{"formula": "GaCoMo", "sg": "I4mm, tetragonal", "xc": "PBEsol+DMFT", "largest long-lived d-shell local moment in the paramagnetic state [Bohr magnetons]": 0.306, "instantaneous d-shell moment (maximum over sites) [Bohr magnetons]": 1.752}
{"formula": "Fe4ScAs2 (100) surface", "sg": "P4_2/mnm, tetragonal", "case": "film thickness 3.5 Å", "xc": "PBEsol+DMFT", "largest long-lived d-shell local moment in the paramagnetic state [Bohr magnetons]": 2.271, "instantaneous d-shell moment (maximum over sites) [Bohr magnetons]": 2.598}
{"formula": "Ga2Fe3Nb (10-10) surface", "sg": "P-3m1, trigonal", "case": "film thickness 7.1 Å", "xc": "PBEsol+DMFT", "largest long-lived d-shell local moment in the paramagnetic state [Bohr magnetons]": 1.537, "instantaneous d-shell moment (maximum over sites) [Bohr magnetons]": 2.149, "quasi-particle mass in units of the bare band mass": 2.732}
{"formula": "Ga6CoBa", "sg": "P4/mmm, tetragonal", "case": "Zn at the Ga position (next to 5 Ga), with 16.7% zinc", "xc": "PBEsol+DMFT", "largest long-lived d-shell local moment in the paramagnetic state [Bohr magnetons]": 0.379, "instantaneous d-shell moment (maximum over sites) [Bohr magnetons]": 1.416}